We ran PBEsol on rescaled r²SCAN geometries on Cl at an interstitial site (Cl$_{\mathrm{i}}$) in niobium trialuminide (NbAl$_3$) (space group I4/mmm) (P_Cl$_2$ = 1 bar, solid solution only, compounds not considered) (remark: not checked against measurements) and found that its log₁₀ solubility of Cl (Cl/host atomic ratio) at 100 °C is -68.2, its log₁₀ solubility of Cl (Cl/host atomic ratio) at 400 °C is -39.6 and its log₁₀ solubility of Cl (Cl/host atomic ratio) at 800 °C is -26.3. When interstitial H near Si$_3$N$_4$ on polar GaN faces (in GaN, 4.9 Å from interface 2 on its N face (000$\bar{1}$) facing Si$_3$N$_4$, relaxed with 1 N bond(s) at charge +1 and 3 Ga bond(s) at charge -1) is calculated with HSE06 (remark: one site in one model; one charge is only metastable; this method missed its lab check; includes rebonding), the configuration coordinate displacement ΔQ for the +1/-1 transition is 8.1 amu^½ Å. When Si-substituted Pca2₁ Hf$_{0.25}$Zr$_{0.75}$O$_2$, 6.25% of cation sites (unstressed, one Zr$_{23}$Hf$_7$Si$_2$O$_{64}$ SQS, +P to −P along the lowest unconstrained path located, 32 f.u. switched) is calculated with r²SCAN+rVV10 (remark: not checked against measurements; a more distorted form of the stress-free polar phase is lower; the path passes a structure below both polar states), the ΔE$_{sw}$ (switching barrier) is 2.8 meV per formula unit. We ran r2SCAN on Be on Ta's site in amorphous Ir45Ta55 (mean over sites) (remark: this method missed its lab check; a learned potential made the glass; only 2 sites gave a value; sites were chosen for an easy hop of the host's atom) and found that its vacancy-hop activation energy relative to Ta self-diffusion (migration barrier difference minus binding energy) is 0.78 eV. When the reaction 1/2 Cl2(g) → Cl(surface) on Cl-terminated Ge(111) (one Cl per top Ge atom) with 3.2 Cl per nm² additionally adsorbed (1.25 nm² surface cell) is calculated with rev-vdW-DF2//r²SCAN+rVV10 (remark: r2SCAN+rVV10 missed its lab check on metals; a rebuilt layer, which a real surface needn't reach), the mean reaction energy between zero coverage and this coverage is -0.84 eV and the mean reaction energy between 1.6 nm⁻² and this coverage is -1.05 eV. When an In atom (bonded to 6 O; 3.60 Å from the defect) at an O vacancy (charge +2; the missing O was bonded to 2 In and 1 Ga; nearest metals In at 2.3 Å, In at 2.4 Å, Ga at 3.3 Å, In at 3.4 Å and In at 3.6 Å) in In-Ga-O in the amorphous phase (In:Ga at. ratio 1:1) is calculated with LAK on r²SCAN geometries (remark: such values missed their lab check, which had only other elements; a learned potential made the glass), the indium-115 quadrupolar coupling C_Q is 175 MHz. When Zn on Al's site near the interface of amorphous Al2O3 on amorphous InGaZnO4 (0.9 Å into the amorphous Al2O3 from interface 1, at a site bonded to 4 O) is calculated with TASK (remark: one site in one model; one charge is only metastable; the glass itself may hold the carrier; includes a wider rearrangement of the stack; involves a charge at which the stack's own anions bond to each other; not converged with the cell's size; the same calculation in HSE06 missed its lab check), the ε(+1/0) − E$_{VBM}$, a-InGaZnO$_4$ is -0.15 eV and the ε(+1/-1) − E$_{VBM}$, a-InGaZnO$_4$ is 0.01 eV. We ran RPBE on sulfur at the coincidence-lattice interface between Ru(0001) and the N-terminated (000$\bar{1}$) face of wurtzite-structure AlN (Γ = 1/0.76 atoms/nm², 4:3 interface supercell, twisted by 30°, AlN lattice strained 0.5% and 0.5%) (remark: the same calculation in r2SCAN missed its lab check; an idealized interface, with no sites tried inside the AlN; includes a transfer of charge that parted faces wouldn't have) and found that its Rice-Wang strengthening energy per solute atom (positive = strengthening, negative = embrittling), solute remaining on the AlN surface is -1.23 eV. When In substituting for Hf near the a-HfO$_2$/a-InGa$_3$Zn$_2$O$_8$ interface (distance to interface 2 = 2.2 Å, in a-HfO$_2$, O coordination number 6) is calculated with HISS (remark: one site in one model; involves a charge at which the stack's own anions bond to each other; the same calculation in HSE06 missed its lab check), the U_eff (q = 0) is -0.52 eV. When the reaction Ir(acac)3* → Ir(acac)2* + acac* on Ir(211) precovered with 1.1 acac per nm² (1.82 nm² cell, acac: acetylacetonate) is calculated with harmonic transition-state theory on rev-vdW-DF2 (remark: this method missed its lab check on clean surfaces' barriers; any barrier to entering the layer is left out; DFT didn't follow the whole path; may be too fast, as any rise to the separated fragments isn't counted), the decadic logarithm of the reactive sticking coefficient at 300 °C in the absence of blocking by the layer is 0.0. When Co at an interstitial site (Co$_{\mathrm{i}}$) in silicon (Si) (charge 0, spin 1/2, about D3d symmetry, nucleus: Co with 6 Si at 2.33 Å, part of the defect and with the most spin) is calculated with DD-PBE0 on HSE06 geometries (remark: not HSE06's ground state), the integrated spin magnetization in the atom's Voronoi volume is 1.101 electrons. We ran RPBE//rev-vdW-DF2 on the decomposition of chemisorbed or physisorbed CH$_2$ to surface-bound CH and H on Co/Si-terminated CoSi$_2$(110) (remark: a much lower path may exist) and found that its activation energy from the adsorbed reactant is 1.30 eV. We ran r2SCAN on an interface-adjacent O vacancy for o-HfO$_2$(100) on a-SiO$_2$ (located 0.7 Å inside the orthorhombic HfO$_2$ layer from interface 1) (remark: one site in one model; the same calculation in HSE06 missed its lab check) and found that its defect charge transition energy (0/-1) above the valence band edge of orthorhombic HfO$_2$ is 4.81 eV. When 4H-SiC(000-1), with one H on each top C atom, after adsorbing 1.0 HCl per nm² (0.98 nm² cell) is calculated with HSE06//r²SCAN+rVV10 (remark: a rebuilt layer, which a real surface needn't reach; on the hexagonally stacked one of this polytype's two terraces; r2SCAN+rVV10 missed its lab check on level shifts), the E$_v$ of the slab's upper half relative to E$_{vac}$ is -5.23 eV and the conduction band edge of the slab's upper half on the absolute (vacuum) scale is -1.73 eV. When a loss peak (mostly the O-H stretch of OH bonded to three Y) in the infrared difference spectrum (after less before, reacting groups only, field normal to the surface, 20 cm-1 line width) of the step O-H* + MoO2Cl2 → O-MoO2Cl* + HCl on hydroxylated bixbyite Y$_2$O$_3$(111) surface with 3.1 bridging OH/nm² (cell area 1.9 nm²) is calculated with r²SCAN+rVV10 (remark: such values missed their lab check in r2SCAN+rVV10; the product may have lower forms), the harmonic frequency is 3805 cm-1. When the etch step (*N)2(*NH)Si(OH) + H2O(g) → (*N)(*NH)Si(OH)2 + *NH (H2O breaking the Si-N back bond (to *N), with a neighbouring group of the surface as the proton's relay) on (0001)-oriented β-Si$_3$N$_4$ covered by OH and NH species at respective areal densities of 6.0 and 6.0 per nm² (1.50 nm² surface cell) is calculated with transition-state theory on HSE06-D3(BJ)//r²SCAN+rVV10 (remark: r2SCAN+rVV10 missed its lab check on barriers; the saddle may be that of another motion; the surface is metastable, as it has a lower form), the log₁₀[r(1 Torr, 25 °C)/s⁻¹] for reaction from the gas phase (r per free site) is -25.2, the log₁₀[r(1 Torr, 250 °C)/s⁻¹] for reaction from the gas phase (r per free site) is -13.7, the log₁₀[r(1 Torr, 600 °C)/s⁻¹] for reaction from the gas phase (r per free site) is -7.5, the log₁₀[k(25 °C)/s⁻¹] for reaction from the adsorbed complex is -23.1, the log₁₀[k(250 °C)/s⁻¹] for reaction from the adsorbed complex is -8.0 and the log₁₀[k(600 °C)/s⁻¹] for reaction from the adsorbed complex is 0.0. We ran HSE06 on a complex of Al incorporated on the Zr sublattice and W incorporated on the Hf sublattice (AlZr–WHf) in HZO (HfZrO$_4$) (space group Pc) (polar orthorhombic phase, Hf and Zr in alternate (001) planes, charge +2, spin 1/2, about C1 symmetry, nucleus: Al with 6 O at 1.92 to 1.99 Å, part of the defect, 1.93 Å from the atom with the most spin) (remark: the isotropic part lacks core polarization) and found that its smallest-magnitude principal value of the ²⁷Al hyperfine tensor is -25.3 MHz, its intermediate-magnitude principal value of the ²⁷Al hyperfine tensor is -28.0 MHz and its ²⁷Al principal hyperfine constant A$_{ii}$ (largest in magnitude) is -28.5 MHz. We ran r²SCAN+rVV10 on the removal of one surface atom as H2O(g) on pristine Cu$_2$O(111) after adsorption of 9.7 HBr/nm² (1.24 nm² surface cell) (remark: not checked against measurements; a rebuilt layer, which a real surface needn't reach; an upper bound) and found that its ΔE$_{rem}$ (minimum over sites found, any ligands supplied by the surface) is 0.81 eV. When Sn on Zr's site in monoclinic ZrO2 (space group P21/c) (net spin 1 μB at charge +1 and 0 μB at charge 0) is calculated with HISS (remark: such values missed their lab check), the vertical photoluminescence energy for electron capture at charge +1 is 3.93 eV. When a Zn atom (with a share of the trapped electrons; neighbours O at 2.04, 2.05 and 2.29 Å; nearest metal Ga at 2.54 Å; 1.56 Å from the defect) at an O vacancy with one H 2.5 Å away (charge -1; as H on metal; the missing O was bonded to 2 Ga and 1 Zn; the metals nearest to the vacant site are Ga at 1.4 Å, Zn at 1.6 Å, Ga at 2.9 Å, Ga at 3.4 Å and Zn at 3.4 Å) in amorphous In-Ga-Zn oxide (In:Ga:Zn = 2:3:1) is calculated with HSE06 on r²SCAN geometries (remark: such values missed their lab check; a learned potential made the glass; metals trap two of the electrons, and in HSE06 such forms are almost never as stable as charge +1), the ⁶⁷Zn quadrupolar coupling constant C_Q is 23.5 MHz and the η$_Q$ is 0.40. When the reaction O-GaMe2* + tBuOH → O-GaMe(OtBu)* + CH4 (co-reactant's ligand exchange; following O-H* + GaMe3 → O-GaMe2* + CH4; the grafted Ga is bonded to one O and one OH of the surface) on hydroxylated α-cristobalite SiO$_2$(101) (single silanols, 4.9 OH/nm²) (1.63 nm² supercell) is calculated with transition-state theory on HSE06-D3(BJ)//r²SCAN+rVV10 with a ωB97M-V cluster correction (remark: r2SCAN+rVV10 missed its lab check on barriers), the log10(k$_f$/s⁻¹) at 100 °C starting from the adsorbed pre-reaction complex is -3.8, the log10(k$_f$/s⁻¹) at 200 °C starting from the adsorbed pre-reaction complex is -0.3, the log10(k$_f$/s⁻¹) at 300 °C starting from the adsorbed pre-reaction complex is 1.9 and the log10(k$_f$/s⁻¹) at 400 °C starting from the adsorbed pre-reaction complex is 3.5. We ran r2SCAN on B diffusion along the coherent interface of W(001) with TiN(001) (periodic interface cell with 1:1 surface cells, 0° between the lattices, TiN strain 5.9% × 5.9%) (remark: this method missed its lab check; an idealized interface) and found that its substitutional boron energy relative to the most stable boron state there is 1.97 eV and its E(B_i) − E(most stable B state there) is 0.00 eV. When the reaction of 5 Mo(C$_6$H$_6$)$_2$, 3 SiHCl$_3$ and 3 H$_2$, all gaseous, to give solid Mo$_5$Si$_3$ plus 10 C$_6$H$_6$ and 9 HCl in the gas phase is calculated with RPBE//rev-vdW-DF2 (remark: this method missed its lab check, putting depositions too far uphill), the reaction energy without zero-point or thermal corrections is -5.81 eV, the Gibbs reaction energy at 200 °C, all gases at 1 bar each is -11.63 eV, the Gibbs reaction energy at 300 °C, all gases at 1 bar each is -12.84 eV and the Gibbs reaction energy at 400 °C, all gases at 1 bar each is -14.03 eV. When S incorporated on the Sb sublattice (SSb) in aluminum antimonide (AlSb) (in the q = +1 charge state) is calculated with PBEsol (partly with r²SCAN force constants) + T-matrix (remark: not checked against measurements; the defect's scattering is probably a little low; a charged defect's resonance can depend on the cell's size), the minimum resonant phonon-scattering frequency, sharp or broad, from the phase shifts δ(ω) is 2.8 THz. When a single Mg atom adsorbed on monolayer 1T-ZrS$_2$ is calculated with rev-vdW-DF2 (remark: the same calculation in r2SCAN+rVV10 missed its lab check on barriers), the adatom migration barrier for hopping in the most favorable direction is 0.579 eV. We ran r2SCAN on a complex of Ga incorporated on the In sublattice and Si incorporated on the In sublattice (GaIn–SiIn) in cubic indium(III) oxide (charge +1, C1 symmetry, local vibrational mode: the highest of 4 found about its light atoms, mainly a stretch of O-Si) (remark: its lab check passed, but had no case like this) and found that its isotopic shift Δν in the harmonic approximation (³⁰Si relative to ²⁸Si at the Si atom of the defect) is -7.1 cm-1 and its ¹⁶O → ¹⁸O isotope shift of the harmonic frequency for an O atom 1.67 Å from the defect Si atom is -29.9 cm-1. We ran r²SCAN-D4/SMD//B3LYP-D4 on Si-Ge bond breaking by HF$_2$⁻(aq) in SiGe modeled as a Si(GeH$_3$)(OH)$_2$-GeH$_3$ cluster (etchant 1 mol dm⁻³, 1 additional explicit solvent water, associative mechanism) (remark: this method missed its lab check; with so few waters the separated reactants lie too high, so the etchant seems too reactive) and found that its product-complex free energy at 25 °C, referenced to the free reactants is -87.9 kJ mol⁻¹. When a Ga atom (with a share of the trapped electrons; neighbours O at 1.87, 1.88 and 1.91 Å; nearest metal Ga at 2.40 Å; 3.31 Å from the defect) at interstitial H (charge -1; as a hydroxyl; nearest metals Ga at 2.3 Å, Ga at 2.3 Å, Ga at 2.4 Å, Ga at 2.5 Å and Ga at 2.9 Å) in Ga$_2$O$_3$ with an amorphous structure is calculated with LAK ΔSCF on r²SCAN geometries (remark: not checked against measurements; a learned potential made the glass; metals trap two of the electrons; includes a lasting rearrangement of the glass; without the cell's charged background, about 0.2 eV higher per unit of positive charge), the gallium 2p core-level binding energy minus its mean value in the film without defects is -0.58 eV. When Ir at the Σ3 (111)[1-10] symmetric tilt grain boundary in fcc Cu (one solute atom per 0.66 nm²) is calculated with r2SCAN (remark: not checked against measurements), the surface binding energy of the solute relative to a substitutional site in bulk Cu, negative for binding, at the most stable site on either fracture surface is 0.16 eV. We ran RPBE on O on Se's site next to P on Se's site in 2H-WSe2 (space group P63/mmc) (2H polytype, at the measured lattice, charge 0, C1 symmetry) and found that its average O–W bond length over 3 bonds to the defect O is 2.082 Å and its average P–W bond length over 3 bonds to the defect P is 2.428 Å. When Cl_i defect in amorphous In-Ga-Zn oxide, cation ratio In:Ga:Zn = 10:1:1 (for E$_F$ at the CB minimum and ½Cl$_2$ as the reservoir, at the position where Cl settles at charge -1 as chloride, with bond distances to In of 2.64, 2.72 and 2.94 Å) is calculated with HISS (remark: a learned potential made the glass; not checked against measurements; one site in one model; includes a lasting rearrangement of the glass), the defect formation energy E^f[X^q] for q = -1 is -1.35 eV. When the Si-Si bond-cleavage reaction of SiH$_2$(NH$_2$)-SiH$_3$ with HF in aqueous medium (Si-rich silicon nitride cluster model) (3 additional explicit water molecules, 1 M etchant, associative pathway, not the lowest path found) is calculated with r²SCAN-D4/SMD//B3LYP-D4 (remark: this method missed its lab check; rough, as a constrained structure stands in for a saddle), the ΔG‡(25 °C, largest rise from reactants or any earlier minimum) is 103.9 kJ mol⁻¹.